Simulation summary

vdW-DF2 predicts that a neutral S-site vacancy (VS) (site 2 of 2) in Pt$_2$S$_2$Te$_4$Zr (P3m1) (36-site supercell) has a mean density of states in a window of roughly ±0.4 eV centred on E$_F$ of 0.378 states/eV per atom. PBEsol predicts that the (001) surface of Au5Sn4 (I4/m) (4.1 Å film) has a nearest-neighbor distance averaged over all atoms of 2.685 angstrom, a height difference between the highest and lowest nuclei in the film of 2.988 angstrom and a min. internuclear distance of 2.663 angstrom. Measurements on MnAl (τ, P4/mmm) find an ordered moment of 1.94 μB (for Mn). PBEsol gives tau-manganese aluminum (P4/mmm) a mean density of states in a window of roughly ±0.4 eV centred on E$_F$ of 0.599 states/eV per atom, a spin polarisation of the electronic states near the Fermi level of -40.92 % and a max. atomic spin moment m$_s$ of 2.253 μ_B. TM predicts that MoN$_3$Y (P2$_1$/m) has a m$_h$* (harmonic average over directions) of 0.738 m0. PBEsol gives the neutral In self-interstitial (In$_{\mathrm{i}}$) in Ca$_5$Ga$_2$In (Fmmm) (32-site supercell) a mean density of states in a window of roughly ±0.4 eV centred on E$_F$ of 0.758 states/eV per atom. r²SCAN+rVV10 predicts that Sb substituting for Sn (next to 3 In, 4 Ni and 2 Rh) in RhNi5In3Sn3 (Pmm2) (1 in 6) has a substitutional energy of 0.22 eV. r2SCAN predicts that a neutral Nb-site vacancy (VNb) in Al$_2$NbRu$_3$ (P4/mmm) (24-atom supercell, referenced to the pure elements) (remark: doubtful) has a ΔE$_f$ of 4.37 eV. r2SCAN gives a neutral Ca-on-Pt antisite (CaPt) in CaMg$_2$Pt (Pnma) (32-atom supercell, referenced to the pure elements) a ΔE$_f$ of 4.45 eV. HSE06 predicts that Bi$_2$Nb$_4$Si (I4/mcm) (remark: doubtful: it includes the strain energy of another functional's geometry) has a formation energy from the elements of -0.38 eV per atom. HISS predicts that O$_4$TiV (P2$_1$/m) (remark: doubtful) has a m$_h$* (harmonic average over directions) of 4.663 m0. CHGNet 0.3.0 (machine-learned potential) predicts that In3Ga9Al12Ge2As22 (Cm) (far pair) has a pairwise interaction energy ΔE$_{int}$ (positive = repulsive) of -0.539 eV. WC gives CCs$_6$P$_5$Pt$_3$ (P1) (two dopants in close proximity) a calculated width of the largest electronic gap close to E$_F$ of 0.492 eV and a calculated occupied-unoccupied gap of 0.492 eV. HSE12s gives InO$_3$Sc (R3) a calculated width of the largest electronic gap close to E$_F$ of 5.054 eV and a calculated occupied-unoccupied gap of 5.054 eV. r2SCAN predicts that a (100)-oriented CoSnY surface (Pnma) (10.8 Å thin film) has a surface energy γ of 1.46 J m-2. MACE-MPA-0 (machine-learned potential) gives a neutral Zr-on-Zn antisite (ZrZn) (site 1 of 2) in HfZn$_3$Zr$_{12}$ (P4/mmm) (32-atom supercell, referenced to the pure elements) a ΔE$_f$ of 1.11 eV. r2SCAN gives HfNiRuSi$_2$ (I-4m2) a lattice parameter a of 3.801 angstrom, a unit-cell parameter c of 9.869 angstrom, a volumetric mass density of 9.189 g cm⁻³, a nearest-neighbor distance averaged over all atoms of 2.432 angstrom and a min. internuclear distance of 2.307 angstrom. TM gives substitutional Se on the Br site (SeBr) in Ba$_2$Br$_2$CN$_2$ (C2/m) (site fraction 1/8) a net spin magnetisation per cell of 1 μ_B and a max. atomic spin moment m$_s$ of 0.455 μ_B. MS-PBEl predicts that a (11-20)-oriented CdCl$_6$CsSc surface (P312) (10.0 Å thin film) (remark: doubtful: it includes the strain energy of another functional's geometry) has a surface energy γ of 0.13 J m-2. B1WC gives substitutional Sn on the Sb site (SnSb) in Al$_6$As$_5$Sb (R3) (site fraction 1/4) (remark: doubtful: the k-mesh, or the interpolation on it, may be too coarse) a calculated width of the largest electronic gap close to E$_F$ of 1.396 eV. PBEsol predicts that neutral Cu in an interstitial position (Cu$_{\mathrm{i}}$) in AcK$_2$LaS$_4$ (P2/m) (32-atom supercell, referenced to the pure elements) has a ΔE$_f$ of 1.90 eV. PET-OMat-S (machine-learned potential) predicts that Cu$_2$S$_2$Se$_2$SiZn (C2) has a formation energy from the elements of -0.47 eV per atom. HSE06 gives the neutral S self-interstitial (S$_{\mathrm{i}}$) in In$_2$STe$_2$ (Fdd2) (30-atom supercell, referenced to the pure elements) (remark: doubtful: it includes the strain energy of another functional's geometry) a ΔE$_f$ of 0.26 eV. HSE06 predicts that AsO$_{12}$P$_2$Y$_3$ (C222) has a volumetric mass density of 2.605 g cm⁻³, a nearest-neighbor distance averaged over all atoms of 1.667 angstrom, a lattice parameter a of 5.740 angstrom, a lattice constant b of 10.13 angstrom, a unit-cell parameter c of 13.06 angstrom and an average nearest-neighbor distance around P (CN = 4) of 1.530 angstrom. PBEsol gives a (100)-oriented Au$_2$Zr surface (I4/mmm) (3.5 Å thin film) a mean density of states in a window of roughly ±0.2 eV centred on E$_F$ of 0.821 states/eV per atom.